Simulation summary

We ran DD-PBE0 on HSE06 geometries on a complex of a substitutional Ag impurity at the Zn site and a substitutional S impurity at the O site in wurtzite zinc(II) oxide (charge 0, spin 1/2, about C3v symmetry, nucleus: Zn with 3 O at 1.95 to 1.96 Å and 1 S at 2.27 Å, 3.78 Å from the atom with the most spin, mean of 3 alike) (remark: the isotropic part lacks core polarization) and found that its a<sub>iso</sub>(⁶⁷Zn) is -3.98 MHz and its axial hyperfine parameter b(⁶⁷Zn) (where A∥ = a + 2b) is -0.68 MHz.